Formula  Space group  Case  Theory  Remark  Result
α-AlF3(01-12) at its fivefold site  -  reaction AlCl2* + F* → Al vacancy + AlFCl2(g) at a top Al atom (originally bonded to 5 F), 1.92 nm² cell  ωB97M-V//r²SCAN+rVV10  not checked against measurements; a state may be metastable  etch product desorption energy 4.46 eV
cubic In2O3  -  Zn at the In position, indium site of C2 point symmetry, charge q = -1, scattering from mobile carriers omitted, [defect] = 1 × 10²⁶ m⁻³  HSE06 (partly with r²SCAN force constants) + T-matrix and Boltzmann transport  the same calculation in r2SCAN missed its lab check on dopants that give free carriers; the defect's scattering is probably a little low  phonon thermal conductivity at 300 K with defect-induced force-constant changes but no mass difference 11.8 W m⁻¹ K⁻¹
Ge–H bond cleavage by F⁻ in the germanium cluster model Ge(GeH3)2F–H in aqueous solution  -  explicit solvation by 3 further H2O, 1 mol dm⁻³ etchant, by an associative mechanism  ωB97M-V/SMD//B3LYP-D4  this method missed its lab check; ωB97M-V's barriers for Ge and SiGe are far above those from measured etch rates  gas-phase electronic energy term in the Gibbs free energy barrier ΔG‡ at 25 °C 45.1 kJ/mol; continuum solvation contribution to ΔG‡ at 25 °C 55.3 kJ/mol; contribution of the zero-point energy change to the free energy of activation at 25 °C -0.6 kJ/mol; thermal enthalpy contribution to ΔG‡ at 25 °C -2.7 kJ/mol; entropic component of the activation free energy (−TΔS, 25 °C) 62.4 kJ/mol
an isolated pair of neutral Rh atoms  -  lowest electronic state found, relative to the separate atoms  scalar-relativistic Hartree-Fock  not checked against measurements  V(r = 0.35 Å) 8124.4 eV; V(r = 0.4 Å) 5566.3 eV; V(r = 0.45 Å) 3956.9 eV; V(r = 0.5 Å) 2908.2 eV; V(r = 0.6 Å) 1661.4 eV; V(r = 0.7 Å) 965.8 eV
ZrO2(-111) (monoclinic, fluorinated surface, 18.0 F/nm²)  -  top Zr atom (originally bonded to already come out onto the surface, 6.4 Å from its site, and has 6 F) carrying 3 NMe2 (the surface has 3 F fewer), surface: rebuilt, cell area: 1.33 nm²  r²SCAN+rVV10  includes a rearrangement of the surface; the surface has many rebuilt forms, and lower ones may exist; the surface is metastable, as it has a lower form  Bader net atomic charge (NAC) of Zr 2.44 e; summed ligand Bader charge -1.53 e; Δz of the Zr atom (positive outward) 0.22 angstrom; minimum Zr-surface bond length 2.30 angstrom; number of unbroken bonds between the Zr atom and the surface 3
amorphous InGaZnO4 with 6.9 OH per nm²  -  C atom (bonded to 3 H and N; one of 4 alike) of intact adsorbed SiMe2(NMe2)2, coverage 0.86 per nm²  r²SCAN on r²SCAN+rVV10 geometries  one small patch, and a learned potential made the glass; the surface is metastable, as it has a lower form; a bond of the surface opens  atoms-in-molecules (AIM) charge on C in the ground state 0.33 e; Bader charge of C with the core hole (hole charge included) -0.78 e; Bader electrons gained by the adsorbate upon core-hole creation (overestimates the charge transfer) 0.09; initial-state C 1s CLS range over like atoms (max − min) 0.27 eV
amorphous In-Ga-Zn oxide (In:Ga:Zn = 5:1:6)  -  O atom (of a hydroxyl; neighbours Zn at 1.94 Å (which has 4 O), Zn at 2.22 Å (5 O), In at 2.26 Å (6 O); H at 0.991 Å; 0.99 Å from the defect) at interstitial H (charge +1; as a hydroxyl; nearest metals Zn at 2.2 Å, Zn at 2.3 Å, Zn at 2.4 Å, In at 2.8 Å and In at 2.9 Å)  r2SCAN meta-GGA  not checked against measurements; a learned potential made the glass; without the cell's charged background, about 0.2 eV higher per unit of positive charge; with the core hole its sign may differ  initial-state contribution to the O 1s binding energy shift from the average over O atoms in the defect-free film 0.66 eV; initial-state O 1s core-level shift (CLS) from the same atom's binding energy in the pristine structure 1.33 eV
Hf2Si2O5N2 (amorphous)  -  reaction Si-N + H2O → Si-OH + H-N of one molecule with one Si-N bond, for a single 1.69 Å bond selected for its low transition-state energy, attacked Si coordinated by 3 O and 1 N, leaving N by 1 Si and 3 Hf at 95°, 97° and 138° to that bond  r²SCAN on r²SCAN+rVV10 geometries  barely checked against measurements; a learned potential made the glass; other bonds change too; probably about 0.2 eV too low, to judge by coupled cluster on molecules; the search is unsure in glasses with a metal; the attacked bond doesn't fully break  TS energy (relative to the isolated molecule and bare glass) 0.30 eV
amorphous SiO2 film surface with an areal OH density of 4.1/nm²  -  reaction O-H* + WF6 → O-WF5* + HF at a full inhibitor layer of bis(dimethylamino)dimethylsilane (bound by SiMe2(NMe2)2 + H* → SiC4H12N* + C2H7N; 2.1 per nm²), supercell area 1.45 nm², p_gas = 10 Pa  transition-state theory on rev-vdW-DF2//r²SCAN+rVV10  not checked against measurements; one patch of a glass that a learned potential made; the slab has a lower form; with estimated vibrations  log10(r_net / s⁻¹) per site at 250 °C, competing reactions neglected -11.3; log10(r_net / s⁻¹) per site at 400 °C, competing reactions neglected -9.1; log10(r_net / s⁻¹) per site at 550 °C, competing reactions neglected -7.6
non-crystalline In–Ga–Zn oxide with [In]:[Ga]:[Zn] = 1:4:1  -  O atom (neighbours Ga at 1.85 Å (which has 4 O), Ga at 1.91 Å (5 O), Ga at 2.05 Å (5 O); 2.34 Å from the defect) at an O vacancy (charge +2; the missing O was bonded to 1 In and 2 Ga; nearest metals Ga at 2.1 Å, Ga at 2.3 Å, Ga at 2.5 Å, In at 2.9 Å and Ga at 2.9 Å)  HSE06 on r²SCAN geometries  such values missed their lab check; a learned potential made the glass  ¹⁷O QCC (C_Q) 5.88 MHz; quadrupolar asymmetry 0.25
polar orthorhombic (Pca21) Hf0.5Zr0.5O2 with Fe on 12.5% of the cation sites and compensating vacancies on 3.12% of the O sites  -  stress-free, one quasi-random Hf14Zr14Fe4O62 cell, uniform polarization reversal with oxygen crossing the cation planes, through Pbcm  r²SCAN+rVV10  includes an atom's hop to another site; an electronic state is unsure  volume per cation at the transition state 32.63 Å3; computed Eg (at the transition state) 1.63 eV
hexagonal Ru  P63/mmc, #194  (0001) cleavage through a layer of substitutional P on Ru sites, phosphorus sheet concentration 3.95/nm², equivalent to 1 in every 4 primitive planar cells, neutral supercell, split at an interlayer distance of 2.13 Å  r2SCAN meta-GGA  -  decohesion energy without relaxation at a separation of 2.2 Å beyond the equilibrium interplanar spacing 4.346 J/m^2; ideal work of separation (rigid, fully separated) 4.757 J/m^2
γ-TiAl(110) slab with one Ru-for-Al substitution 2.7 Å from its Al-terminated surface  -  planes indexed using the cell with four atoms  RPBE on rescaled rev-vdW-DF2 geometries  the same calculation in rev-vdW-DF2 missed its lab check on pure metals  formation energy of substitutional Ru on the Al site (referenced to the elemental solids) -0.19 eV; segregation energy relative to the equivalent site 5.5 Å below the surface (negative if this site is favored) 0.00 eV
gaseous Ni(OH)2  -  name: dihydroxonickel  ωB97M-V//ωB97X-D3(BJ)  the singlet is spin-contaminated, so the true gap is probably about twice this  Eel(S = 0) − Eel(S = 1) 0.55 eV
gas-phase reaction BH3 → BH + H2  -  -  transition-state theory on r²SCAN-D4//ωB97M-V with Lindemann falloff  the same calculation in ωB97M-V missed its lab check on main-group rates; the saddle lies below the separated products; the program warned about an electronic state  log10 of the rate constant in s⁻¹ at 300 °C in 100 Pa of N2 -22.1
non-crystalline In–Ga–Zn oxide with [In]:[Ga]:[Zn] = 10:1:1  -  Ga atom (bonded to 4 O; 3.64 Å from the defect) at interstitial H (charge +1; as a hydroxyl; nearest metals In at 2.5 Å, In at 2.7 Å, Zn at 2.7 Å, In at 2.9 Å and In at 3.1 Å)  LAK on r²SCAN geometries  such values missed their lab check; a learned potential made the glass; the sign means little, as η is near 1  NQCC C_Q for Ga-71 -14.0 MHz
one Pb atom on free-standing monolayer h-BN with a four-atom hole (one B and its three neighbours)  -  -  r²SCAN+rVV10  this method missed its lab check; the path didn't fully converge  transition-state energy for penetration relative to the free atom 2.04 eV; energy of the penetration transition state referenced to bulk Pb 5.14 eV; ΔETS for passing through the sheet (ref. adatom on pristine sheet) 2.57 eV
cubic Zn4Pd13La6  Im-3m, #229  DFT-r2SCAN optimised crystal structure  HSE06 hybrid DFT  -  Fermi velocity averaged over the Fermi surface 4.79 ×10⁵ m/s
unsupported 6-cation-layer ZrO2 (001) slab cleaved from the tetragonal P42/nmc phase  -  Miller indices referred to a 3.6 × 3.6 × 5.2 Å cell, under +1.5% biaxial strain, clean surfaces  r²SCAN+rVV10  the same calculation in HSE06 missed its lab check; it may have no barrier to the lower form; only metastable; the k-mesh can miss a band edge  depth of the bulk valence band maximum below the average of the two surface vacuum levels 7.85 eV
ZrO2 with the monoclinic P21/c structure, Al acceptors on 6.25% of the cation sublattice, O-site vacancies (1.56%) providing charge compensation  -  epitaxially strained to the (001) plane of the polar phase at +3% biaxial strain, in its own lowest-energy orientation, single Zr30Al2O63 SQS  HSE06 on r²SCAN+rVV10 geometries  not checked against measurements  computed Eg (counting any defect levels) 5.26 eV
single gas-phase pair of neutral V and Sr atoms  -  lowest potential curve found, separated-atom asymptote set to zero  scalar-relativistic LDA  not checked against measurements  V(r = 0.25 Å) 9152.7 eV; V(r = 0.3 Å) 6035.6 eV; V(r = 0.35 Å) 4128.5 eV; V(r = 0.4 Å) 2826.8 eV; V(r = 0.45 Å) 2007.0 eV; V(r = 0.5 Å) 1474.3 eV
gas-phase dissociation HfBr(NMe2)2 → HfBr(NMe2) + NMe2  -  -  PBE0-D3(BJ)//ωB97X-D3(BJ)  not checked against measurements; the spin-orbit correction may lower a closed shell slightly too much  bond dissociation energy at 0 K 3.92 eV
NEt3 adsorbed on bare monoclinic WO3(001)  -  coverage 0.92 per nm², intact  rev-vdW-DF2//r²SCAN+rVV10  -  adsorption energy (negative if bound) -0.56 eV
Pca2₁ Hf0.5Zr0.5O2 with 6.25% Ce on the cation sites  -  (001) film, +2% biaxial strain, one Hf15Zr15Ce2O64 SQS  r²SCAN+rVV10  not checked against measurements  mean strain-clamped static permittivity, electronic plus ionic 26.6; εzz^S (static, z along the film normal) 27.5; mean optical dielectric constant 5.03; low-frequency dielectric constant along [100], the long axis, at constant strain 22.2; static dielectric constant along b at fixed strain 30.0; εcc(0) at fixed strain, c being the polar axis 27.5
Cu substituting for Sc at the coincidence interface of Al3Sc(111) with Ti-terminated TiN(111)  -  one solute atom per 0.87 nm², matched at 1:4 surface cells, rotated by 0°, TiN strained by -3.4% and -3.4%  r2SCAN meta-GGA  this method missed its lab check; an idealized interface, with no sites tried inside the TiN; the conductor would break within itself first  free-surface minus interface segregation energy per solute atom (Rice-Wang, negative = embrittling), with the solute on the TiN fracture surface 1.47 eV; segregation-induced change in W_sep per unit area (solute staying on the TiN fracture surface) 0.27 J/m^2
bare α-Al2O3(0001)  -  N atom (in C6H16NSi; bonded to 2 C and Si, and to Al of the surface) of reacted SiH3(NiPr2) (split into C6H16NSi (on Al and O) and H (on Al)), coverage 0.73 per nm²  PBEsol ΔSCF on r²SCAN+rVV10 geometries  not checked against measurements; other products may be lower  N 1s core-level shift (CLS) referenced to N coordinated by 2 C and Si in gas-phase SiH3(NiPr2) 0.88 eV
cobalt substituted for silicon at the (110) twin boundary in MnP-structured NiSi  -  solute swapped for a Si atom 3.3 Å from the plane of the boundary, one per 0.68 nm² of boundary area  r2SCAN meta-GGA  not checked against measurements  solute binding energy relative to a substitutional site in bulk NiSi, negative if bound -0.11 eV
*CH3CH(CH3)O → *CH3C(CH3)O + *H over Rh(111)  -  -  optB88-vdW//rev-vdW-DF2  the same calculation in rev-vdW-DF2 missed its lab check  forward activation barrier from the adsorbed reactant 0.69 eV
elementary step AlH3* + * → AlH2* + H* on RuAl(100) with Al termination  -  -  rev-vdW-DF2  -  aluminum-hydrogen distance in the activated complex (bond being broken) 3.27 angstrom; ν_imag of the transition state (magnitude, slab frozen) 335 cm^-1; q_Bader(ads) at the TS -1.53 e; ΔZPE‡ (forward) -0.08 eV
the gas-phase dissociative electron attachment e⁻ + SnMe(NMe2)3 → Sn(NMe2)3 + CH3⁻  -  -  PBE0-D3(BJ)//ωB97X-D3(BJ)  not checked against measurements  minimum energy thermochemically required for the reaction at 0 K 2.59 eV
Cu  Fm-3m  Mg-C pair (Mg on Cu's site and interstitial C), 108-site supercell, 4.04 Å apart, sharing 1 host neighbour, C beside 6 Cu  r2SCAN meta-GGA  -  change in total relaxation volume on association of the two defects 0.5 Å3; largest displacement among the host lattice atoms 0.13 angstrom; partial charge on magnesium from Bader analysis 1.53 e; minimum Mg-Cu distance 2.54 angstrom; Mg off-site displacement 0.04 angstrom; partial charge on carbon from Bader analysis -0.94 e
amorphous Ga-Zn oxide (Ga:Zn = 1:5)  -  Zn atom (neighbours O at 1.94, 1.97, 2.01 and 2.08 Å; nearest metal Zn at 2.86 Å; 4.21 Å from the defect) at interstitial H (charge 0; as H on metal; nearest metals Zn at 1.7 Å, Zn at 1.8 Å, Zn at 3.0 Å, Zn at 3.2 Å and Zn at 3.3 Å)  HSE06 on r²SCAN geometries  a learned potential made the glass; the isotropic part lacks core polarization; this form is never the stable one in HSE06  isotropic ⁶⁷Zn hyperfine coupling constant -10.4 MHz; smallest-magnitude principal component of the zinc-67 hyperfine interaction -8.8 MHz; intermediate-magnitude ⁶⁷Zn A-tensor principal component -10.8 MHz; largest-magnitude ⁶⁷Zn A-tensor principal component -11.6 MHz